| compound | space group | method | result |
|---|---|---|---|
| tetragonal V₂WAl | P4/mmm | DFT-r2SCAN | reflectance at a wavelength of 450 nm 55 %; reflectance at a wavelength of 550 nm 59 %; reflectance at a wavelength of 633 nm 60 %; reflectance at a wavelength of 650 nm 60 % |
| Co4NiAl5 | P4/mmm | DFT-r2SCAN | largest sphere-integrated spin magnetic moment 0.72 Bohr magnetons |